{"compound": "splitting of Hf(NH₂)Cl* into HfCl* + NH₂* on the mixed hafnium/nitrogen-terminated HfN(100) surface", "method": "r2SCAN+rVV10//rev-vdW-DF2", "remark": "this method puts whole depositions too far uphill; the program warned about an electronic state", "ΔE_rxn (species adsorbed separately) [eV]": 1.36}
{"compound": "IGZO", "space_group": "R3m", "system": "interstitial Fe, ordered model, charge +3, 5 unpaired electrons, no free-carrier scattering, 1e20 defects/cm³", "method": "HSE06 (partly with r2SCAN force constants) + T-matrix and Boltzmann transport", "remark": "the same calculation in r2SCAN missed its lab check on dopants that give free carriers; the defect's scattering is probably a little low; leaves out scattering by the defect's spin or reorientation; the real, disordered material conducts heat much less well", "average inverse phonon lifetime due to defects at 0.5 THz [ns⁻¹]": 0.065, "average inverse phonon lifetime due to defects at 1 THz [ns⁻¹]": 1.2, "average inverse phonon lifetime due to defects at 1.5 THz [ns⁻¹]": 14, "average inverse phonon lifetime due to defects at 2 THz [ns⁻¹]": 76, "average inverse phonon lifetime due to defects at 3 THz [ns⁻¹]": 130, "average inverse phonon lifetime due to defects at 4 THz [ns⁻¹]": 160}
{"compound": "the reaction Cu(CH3CH(CH2)CH3)* → Cu(CH3C(CH2)CH3)* + H* on Al-terminated θ-CuAl2(001)", "method": "RPBE//rev-vdW-DF2", "remark": "this method puts whole depositions too far uphill", "ΔE_rxn (species adsorbed separately) [eV]": 0.27}
{"compound": "amorphous In-Ga-Zn oxide (In:Ga:Zn = 2:1:1)", "system": "interstitial H (charge -1; with two electrons trapped on metals)", "method": "r2SCAN", "remark": "not checked against measurements; a learned potential made the glass; without the cell's charged background, about 0.2 eV higher per unit of positive charge; with the core hole its sign may differ; most sites may ionize in a larger cell; some sites aren't minima in HSE06; most sites include a lasting rearrangement of the glass; most sites are probably less stable than at charge +1", "defect-induced change in the average initial-state 1s binding energy of the same non-hydroxyl oxygen atoms within 4 Å of the defect (mean across 27 sites) [eV]": -0.07, "minimum over 27 defect sites of the mean initial-state O 1s core-level binding-energy shift of non-hydroxyl O atoms within 4 Å of the defect, relative to the same atoms without the defect [eV]": -0.29, "initial-state O 1s BE shift (avg. over non-OH O within 4 Å of the defect vs. same atoms without it, max. of 27 sites) [eV]": 0.24}
{"compound": "bare C54-TiSi2(001)", "system": "reaction BuPO3H2 → O2P(OH)Bu* + H* (by O-H scission; BuPO3H2 = butylphosphonic acid), 1.57 nm² cell", "method": "r2SCAN+rVV10", "remark": "not checked against measurements; other bonds change too; the slab has a lower form", "reaction energy from the separated reactants to the adsorbed products [eV]": -2.49}
{"compound": "gaseous i-C3F7OCH3", "system": "name: heptafluoroisopropyl methyl ether", "method": "ωB97M-V without VV10//ωB97X-D3(BJ)", "total dipole moment [D]": 2.51, "mean static electronic polarizability ⟨α⟩ [Å³]": 9.13}
{"compound": "fluorine substituting for oxygen in amorphous indium gallium zinc oxide (In:Ga:Zn = 4:1:1)", "system": "at an O site originally bonded to Ga at 1.98 Å, Zn at 2.05 Å, In at 2.11 Å, In at 2.21 Å, Fermi level at the conduction band minimum, against ½F2 and ½O2", "method": "DD-PBE0", "remark": "a learned potential made the glass; not checked against measurements; one site in one model; may include the glass's own relaxation", "defect formation energy, q = +1 [eV]": -0.77, "defect formation energy, q = -1 [eV]": 0.18}
{"compound": "trigonal tellurium", "system": "interstitial Al", "method": "HSE06", "remark": "an unsure finite-size correction; a charge may not be stable; a lower state may be missing; spin-orbit coupling matters here, and is left out; this method missed its lab check", "(3+/+) defect level above the top of the valence band [eV]": 0.16, "(3+/+) defect level below the bottom of the conduction band [eV]": 0.56}
{"compound": "titanium trialuminide", "space_group": "I4/mmm", "system": "one Cl atom captured by the Ti monovacancy, Cl next to 3 Ti and 9 Al, one Al atom moved from its own site to a site of Ti", "method": "r2SCAN", "closest Cl-Ti contact [Å]": 2.42, "closest Cl-Al contact [Å]": 2.92, "d(Cl–V_Al) with the vacancy at the nearest ideal Al site [Å]": 0.17}
{"compound": "SiC", "space_group": "P63mc", "system": "Frank partial of vacancy type, 4H polytype, Burgers vector 1/4[0001], line along ⟨11-20⟩, fault plane (0001), lowest core structure found, dipole array with cores 16 Å apart", "method": "r2SCAN", "remark": "not checked against measurements", "smallest Si-C bond distance at the C core of the dislocation [Å]": 1.79, "maximum Si–C bond length at the C core [Å]": 2.08, "minimum C-C bond length at the C core [Å]": 1.64, "maximum C–C bond length at the C core [Å]": 1.66}
{"compound": "I-loss channel forming IrOI⁻ in DEA to gaseous IrOI₂", "method": "CCSD(T)//ωB97X-D3(BJ)", "remark": "not checked against measurements; some of this molecule's thresholds have a large triples correction; includes a large, rough spin-orbit shift; a ground state's spin is unsure; spin-contaminated", "thermodynamic threshold energy at 0 K [eV]": -0.53}
{"compound": "amorphous Si₃N₄ bearing 4.3 fluorine atoms and 4.3 NH groups per square nanometer", "system": "reaction Ru(tmm)(CO)3 → RuC7H6O3* (in which the surface's Si-N bond parts; Ru(tmm)(CO)3 = tricarbonyl(trimethylenemethane)ruthenium), 1.16 nm² cell, gas at 10 Pa", "method": "transition-state theory on ωB97M-V//r2SCAN+rVV10", "remark": "r2SCAN+rVV10 missed its lab check on sticking probabilities; its edge-sharing tetrahedra may be unusually reactive; one patch of a glass that a learned potential made; the slab has a lower form; with estimated vibrations", "log10 of the rate constant from the adsorbed state in s⁻¹ at 250 °C": -8.8}
{"compound": "clean ruthenium (0001) surface", "system": "reaction Ru(chd)(CO)3 → Ru(chd)(CO)2* + CO* (Ru(chd)(CO)3 = tricarbonyl(1,3-cyclohexadiene)ruthenium) at a full inhibitor layer of pyridine (bound by pyridine → pyridine*; 2.5 per nm²), less one molecule per cell,, 1.57 nm² cell", "method": "r2SCAN+rVV10", "remark": "not checked against measurements; other bonds change too", "reaction energy from the separated reactants to the adsorbed products [eV]": -4.52}
{"compound": "Ge(100)-(2×1), with one SH and one H on each dimer, and every SH on the same side of the row", "system": "reaction S-H* + MoO2Cl2 → S-MoO2Cl* + HCl (first ligand exchange), 1.28 nm² cell", "method": "transition-state theory on HSE06-D3(BJ)//r2SCAN+rVV10 with a ωB97M-V cluster correction", "remark": "r2SCAN+rVV10 missed its lab check on barriers", "decadic logarithm of the rate per available site in 1/s, from the gas phase over the barrier, at 1 Torr and 100 °C": -1.4, "decadic logarithm of the rate per available site in 1/s, from the gas phase over the barrier, at 1 Torr and 200 °C": -1.2, "decadic logarithm of the rate per available site in 1/s, from the gas phase over the barrier, at 1 Torr and 300 °C": -1.0, "decadic logarithm of the rate per available site in 1/s, from the gas phase over the barrier, at 1 Torr and 400 °C": -0.9, "log10 k_ads→TS (k in s⁻¹) at 100 °C": 2.1, "log10 k_ads→TS (k in s⁻¹) at 200 °C": 4.2}
{"compound": "amorphous Si2N2O", "system": "one H2O molecule, at one cell's bottleneck, in a ring of 7 Si, 5 N and 2 O atoms, centred 1.79 Å from the nearest atom of the undisturbed glass, closest contact H to O 1.42 Å", "method": "r2SCAN+rVV10", "remark": "not checked against measurements; a learned potential made the glass; for the intact gas, which may also react with the glass", "overall permeation barrier along the optimal minimum-energy path (MEP) through the glass, referenced to the isolated gas species [eV]": 2.69, "diffusion energy barrier ΔE_diff (top of the easiest pathway through the glass, with the lowest-energy site as zero) [eV]": 3.39, "ΔZPE (permeation barrier) [eV]": 0.14}
{"compound": "splitting of Ti(NH₃)Cl₄* into TiCl₄* + NH₃* on the mixed nitrogen/titanium-terminated TiN(100) surface", "method": "harmonic transition-state theory on rev-vdW-DF2", "remark": "this method missed its lab check on barriers; a lower minimum than the products' lies just after the saddle; only an estimate, as no saddle converged", "log10 of the backward rate constant in site⁻¹ s⁻¹ at 300 °C and unit coverages": 8.0}
{"compound": "Si(110) with all other surface sites terminated by H", "system": "reaction SiH2CH3* + H* → SiH2* + CH4(g) (elimination from an adsorbed fragment; the group's CH3 leaves with the other site's H) at two bonded surface atoms (Si-SiH2CH3 and Si-H), 1.25 nm² cell", "method": "r2SCAN+rVV10", "change in the slab's outward dipole per supercell on going from the initial surface to the saddle point [e Å]": 0.48, "Hirshfeld charge on the reacting H atom in the transition state [e]": 0.03, "Hirshfeld charge on the reacting C atom in the transition state [e]": -0.13}
{"compound": "wurtzite Al0.67Sc0.33N with Hf on 2.08% of the cation sites and C on 2.08% of the anion sites", "system": "stress-free, one quasi-random Al31Sc16HfCN47 cell, single domain", "method": "r2SCAN", "remark": "not checked against measurements", "C11 [GPa]": 308, "C12 [GPa]": 150, "C13 [GPa]": 131, "C33 [GPa]": 201, "C44 [GPa]": 106}
{"compound": "N₂H₄ on NH/Mo(110) at a precoverage of 12.5 NH/nm²", "system": "1.12 nm² cell", "method": "optB88-vdW//rev-vdW-DF2", "remark": "the same calculation in rev-vdW-DF2 missed its lab check on clean surfaces", "Ead (negative = bound) [eV]": -0.77, "E_ads − E_ads(clean surface), positive if weaker [eV]": 0.94}
{"compound": "dissociative ionization of gaseous AlH₂(NCO) into AlH(NCO) + H⁺ + 2 e⁻ by electron impact", "method": "CCSD(T)//ωB97X-D3(BJ)", "remark": "not checked against measurements", "thermodynamic threshold energy at 0 K [eV]": 17.21}
{"compound": "rutile TiO2 with 1 Al for Ti and 1 Ta for Ti in 8 formula units", "system": "lowest arrangement found, (110) film clamped to the lattice of RuO2, space group Cm, the ideal rutile cell's axes a ≤ b, single domain at 0 K and fixed strain", "method": "r2SCAN+rVV10 with PBEsol's Born charges and ε∞", "remark": "this method missed its lab check; for one orientation of the dopants; the cell is polar, so this may be a frozen ferroelectric's response; undoped rutile TiO2 comes out much too soft", "static relative permittivity εr (lowest principal value)": 90.6, "intermediate principal static relative permittivity": 93.1, "maximum principal static relative permittivity": 152}
{"compound": "amorphous In-Ga-Zn-O (In:Ga:Zn = 2:1:2)", "system": "In atom (bonded to 5 O at 2.06 to 2.19 Å), defect-free, quenched sample 3", "method": "LAK on r2SCAN geometries", "remark": "such values missed their lab check, which had only other elements; a learned potential made the glass", "indium-115 quadrupolar coupling C_Q [MHz]": 269}
{"compound": "In₂O₃ with an amorphous structure", "system": "O atom (bonded to 3 In; 3.01 Å from the defect) at an O vacancy (charge 0; the missing O was bonded to 4 In; nearest metals In at 1.6 Å, In at 2.1 Å, In at 2.1 Å and In at 2.7 Å)", "method": "r2SCAN", "remark": "not checked against measurements; a learned potential made the glass; it may ionize in a larger cell; with the core hole its sign may differ", "ΔEB(O 1s, initial state) with respect to the pristine-film O average [eV]": -0.14, "initial-state chemical shift of the O 1s XPS binding energy from the same atom's defect-free value [eV]": -0.25}
{"compound": "AlMe3 adsorbed on amorphous Al2O3 with 7.2 F per nm²", "system": "coverage 0.90 per nm², intact", "method": "r2SCAN+rVV10", "remark": "partly dissociated, with a bond stretched by over 18%; one small patch, and a learned potential made the glass; the surface is metastable, as it has a lower form; at best metastable, as a reacted form is lower in r2SCAN+rVV10; a bond of the surface opens", "q_ads (Bader, net) [e]": 0.13, "vacuum level shift ΔE_vac due to adsorption [eV]": -0.80}
{"compound": "gaseous HfF(NH3)", "system": "name: amminefluorohafnium", "method": "ωB97M-V without VV10//ωB97X-D3(BJ)", "remark": "not checked against measurements", "mean static electronic polarizability ⟨α⟩ [Å³]": 16.7}
{"compound": "dissociation of adsorbed I2 to 2 adsorbed I atoms on the Si termination of tetragonal MoSi₂(112)", "method": "r2SCAN+rVV10//rev-vdW-DF2", "remark": "the same calculation in rev-vdW-DF2 missed its lab check; the saddle is mainly another motion than the bond's breaking", "ETS − EIS, with the adsorbed reactant as initial state [eV]": 0.07, "transition-state energy referenced to the vapor-phase reactant [eV]": -1.31}
{"compound": "monoclinic HfO2", "space_group": "P21/c", "system": "Be on Hf's site, charge -2, Be relaxed off the site, like an interstitial beside a vacancy, no free-carrier scattering, 1e20 defects/cm³", "method": "PBEsol (partly with r2SCAN force constants) + T-matrix and Boltzmann transport", "remark": "the same calculation in r2SCAN missed its lab check on dopants that give free carriers; the defect's scattering is probably a little low; the host's anharmonic force constants fit less well than usual", "average defect scattering rate of 1.5 THz phonons from the force-constant difference alone [ns⁻¹]": 28, "average defect scattering rate of 2 THz phonons from the force-constant difference alone [ns⁻¹]": 160, "average defect scattering rate of 3 THz phonons from the force-constant difference alone [ns⁻¹]": 86, "average defect scattering rate of 4 THz phonons from the force-constant difference alone [ns⁻¹]": 79, "average defect scattering rate of 6 THz phonons from the force-constant difference alone [ns⁻¹]": 90, "average defect scattering rate of 8 THz phonons from the force-constant difference alone [ns⁻¹]": 94}
{"compound": "one Ag adatom on free-standing monolayer 1H-MoS₂ with a 21.8° pentagon/heptagon tilt grain boundary (S-S bonded)", "system": "where it lands, in a periodic sheet of 120 atoms", "method": "HSE06+rVV10 on r2SCAN+rVV10 geometries", "remark": "the cell has a second, opposite boundary; the spin state depends on the k-mesh", "E_HOMO vs. vacuum level on the side with the atom [eV]": -5.54, "LUMO energy relative to the vacuum level on the atom's side [eV]": -5.16}
{"compound": "the gas-phase oxidative addition Ru(cymene) + HI → RuH(cymene)I", "system": "cymene: p-cymene", "method": "ωB97X-D3(BJ)", "Hirshfeld partial charge on Ru in the reaction product [e]": 0.27}
{"compound": "gas-phase dissociation Ir(hfac)(cod) → Ir(hfac) + cod", "system": "cod: 1,5-cyclooctadiene, hfac: hexafluoroacetylacetonato", "method": "r2SCAN-D4//ωB97X-D3(BJ)", "remark": "not checked against measurements", "bond cleavage energy at 0 K [eV]": 5.29}
{"compound": "aqueous oxidation of the Si-Si bond of Si(SiH3)(NH2)(OH)-SiH3 (a cluster model of silicon with nitrogen) by peracetic acid", "system": "3 further explicit waters, etchant at 1 mol/L, multistep oxidation", "method": "ωB97M-V/SMD//B3LYP-D4", "remark": "this method missed its lab check", "Eel(reactant complex) − Eel(separated reactants) [kJ mol⁻¹]": -40.3, "electronic energy of the Si–O bond-forming first transition state with respect to the separated reactants [kJ mol⁻¹]": -22.9, "electronic energy of INT (adduct) relative to infinitely separated reactants [kJ mol⁻¹]": -75.9, "electronic energy of the second transition state relative to the separated reactants (2 Si-O bonds form, Si-Si breaks and O-O breaks) [kJ/mol]": -34.1, "electronic energy change from the isolated reactants to the product complex [kJ mol⁻¹]": -628.2}
{"compound": "reaction Rh(MeCp)* → Rh(cyclo[C(CH2)CHCHCHCH])* + H* on Rh(111)", "method": "rev-vdW-DF2", "C-H bond length in the transition state (breaking bond) [Å]": 1.53, "magnitude of the imaginary frequency at the transition state in the rigid-slab approximation [cm-1]": 974, "Bader charge on the adsorbate in the transition state (net) [e]": 0.20, "ΔE_ZPE‡ for the forward reaction [eV]": -0.17}